{"formula": "monoclinic Sn3Ge4SeTe6", "sg": "Cm", "case": "-3% biaxial strain parallel to (001)", "xc": "r²SCAN", "lattice constant a [Å]": 7.617, "lattice constant b [Å]": 4.151, "lattice constant c [Å]": 25.95, "density [g/cm³]": 6.106, "mean distance to the nearest neighbour [Å]": 2.840, "shortest distance from Se to its first shell of neighbours [Å]": 2.791}
{"formula": "IrAl3", "sg": "Pmm2", "xc": "GGA-PBEsol", "lattice constant a [Å]": 2.893, "lattice constant b [Å]": 4.334, "lattice constant c [Å]": 4.580, "density [g/cm³]": 7.899, "mean distance to the nearest neighbour [Å]": 2.653, "shortest distance from Ir to another atom [Å]": 2.634}
{"formula": "tetragonal ordered Ge0.5Si0.5O2", "sg": "P-42_1m", "case": "-1.2% biaxial strain parallel to (001)", "xc": "GGA-PBEsol", "lattice constant a [Å]": 4.253, "lattice constant c [Å]": 5.621, "density [g/cm³]": 5.379, "mean distance to the nearest neighbour [Å]": 1.794, "shortest distance from Ge to its first shell of neighbours [Å]": 1.865, "longest distance from Ge to its first shell of neighbours [Å]": 1.881}
{"formula": "tetragonal NbVO4", "sg": "I4_1md", "case": "alternating spin-up and spin-down (001) planes", "xc": "GGA-PBEsol", "lattice constant a [Å]": 6.625, "lattice constant c [Å]": 5.912, "density [g/cm³]": 5.321, "mean distance to the nearest neighbour [Å]": 1.932}
{"formula": "rhombohedral FeNi", "sg": "R-3m", "xc": "GGA-PBEsol", "lattice constant a [Å]": 2.477, "lattice constant c [Å]": 12.24, "density [g/cm³]": 8.771, "mean distance to the nearest neighbour [Å]": 2.477, "shortest distance from Ni to its first shell of neighbours [Å]": 2.477, "longest distance from Ni to its first shell of neighbours [Å]": 2.491, "expt.": "FeNi (tetrataenite, P4/mmm): density 8.275 g/cm³ (calculated from cell)"}
{"formula": "VSnS2Se2", "sg": "P3m1", "case": "+2% biaxial strain in the (0001) plane", "xc": "PBE+D3(BJ)", "lattice constant a [Å]": 3.620, "lattice constant c [Å]": 11.54, "density [g/cm³]": 4.969, "mean distance to the nearest neighbour [Å]": 2.536, "shortest distance from S to its first shell of neighbours [Å]": 2.410, "longest distance from S to its first shell of neighbours [Å]": 2.577}
{"formula": "rhombohedral ordered Mg0.4Zn0.6O", "sg": "R3m", "case": "external pressure of 6 GPa", "xc": "GGA-PBE", "lattice constant a [Å]": 3.224, "lattice constant c [Å]": 39.23, "density [g/cm³]": 4.581, "mean distance to the nearest neighbour [Å]": 1.964, "shortest distance from Mg to its first shell of neighbours [Å]": 1.956, "longest distance from Mg to its first shell of neighbours [Å]": 1.961}
{"formula": "rhombohedral Al6GaAs6Sb", "sg": "R3m", "case": "-0.5% biaxial strain parallel to (0001)", "xc": "GGA-PBE", "lattice constant a [Å]": 4.086, "lattice constant c [Å]": 70.57, "density [g/cm³]": 3.921, "mean distance to the nearest neighbour [Å]": 2.492, "shortest distance from Al to its first shell of neighbours [Å]": 2.480, "longest distance from Al to its first shell of neighbours [Å]": 2.590}
{"formula": "tetragonal NbTiHfN3", "sg": "I4mm", "xc": "GGA-PBEsol", "lattice constant a [Å]": 3.093, "lattice constant c [Å]": 13.17, "density [g/cm³]": 9.523, "mean distance to the nearest neighbour [Å]": 2.125, "shortest distance from Ti to its first shell of neighbours [Å]": 2.098, "longest distance from Ti to its first shell of neighbours [Å]": 2.277}
{"formula": "orthorhombic In3Cu2Gd5", "sg": "Cmcm", "xc": "PBE+U", "lattice constant a [Å]": 14.54, "lattice constant b [Å]": 6.920, "lattice constant c [Å]": 10.47}
{"formula": "monoclinic MoW3GeSi7", "sg": "Pm", "case": "-2% biaxial strain parallel to (010)", "xc": "r²SCAN", "lattice constant a [Å]": 4.448, "lattice constant b [Å]": 4.595, "lattice constant c [Å]": 7.732, "density [g/cm³]": 9.634, "mean distance to the nearest neighbour [Å]": 2.543, "shortest distance from Ge to its first shell of neighbours [Å]": 2.572}
{"formula": "monoclinic ZrHfSe2Te2", "sg": "Pm", "case": "under uniaxial strain of -1% in the [010] direction", "xc": "PBE+D3(BJ)", "lattice constant a [Å]": 6.374, "lattice constant b [Å]": 3.761, "lattice constant c [Å]": 6.589, "density [g/cm³]": 7.179, "mean distance to the nearest neighbour [Å]": 2.732, "shortest distance from Zr to its first shell of neighbours [Å]": 2.674}
{"formula": "In2Ga3Al3N8", "sg": "Pm", "case": "-1.5% biaxial strain in the (001) plane", "xc": "GGA-PBEsol", "lattice constant a [Å]": 5.516, "lattice constant b [Å]": 3.185, "lattice constant c [Å]": 10.69, "density [g/cm³]": 5.587, "mean distance to the nearest neighbour [Å]": 1.926, "shortest distance from N to its first shell of neighbours [Å]": 1.862}
{"formula": "Tl6TeO6", "sg": "R-3", "xc": "GGA-PBE", "lattice constant a [Å]": 9.724, "lattice constant c [Å]": 11.20, "density [g/cm³]": 7.876, "mean distance to the nearest neighbour [Å]": 2.177}
{"formula": "Mo2S3Se", "sg": "P3m1", "xc": "PBE+D3(BJ)", "lattice constant a [Å]": 3.180, "lattice constant c [Å]": 12.24, "density [g/cm³]": 5.684, "mean distance to the nearest neighbour [Å]": 2.422}
{"formula": "orthorhombic NaSbSTe", "sg": "Pmm2", "xc": "GGA-PBE", "lattice constant a [Å]": 4.295, "lattice constant b [Å]": 5.739, "lattice constant c [Å]": 13.29, "density [g/cm³]": 4.631, "mean distance to the nearest neighbour [Å]": 2.822, "shortest distance from Na to its first shell of neighbours [Å]": 2.783}